First-principles data

With PBE, we obtain for ordered CdSe0.5Te0.5 [R-3m] a density of electronic states g(E) within roughly 0.2 eV on either side of the Fermi level of 0.311 states/eV per atom and an average electron speed at the Fermi level of 4.515 10⁵ m/s. With PBEsol, we obtain for ordered W0.5Mo0.5Si2 [P4/mmm] ([110] axis strained uniaxially by +1%) a density of electronic states g(E) within roughly 0.2 eV on either side of the Fermi level of 0.085 states/eV per atom, a strain energy Es of 1.851 meV/atom and a uniaxial stress σ (positive in tension) of 4.470 GPa. Calculations on O2Ta [I41/a] with MACE-MPA-0 (machine-learned potential) yield an average volume per atom of 12 Å³ per atom. Calculations on NiSi [Pmmn] with PBE yield an E_form of -0.5 eV per atom. When NiSi (Pnma) is measured, the formation enthalpy is -89.6 kJ/mol (298 K).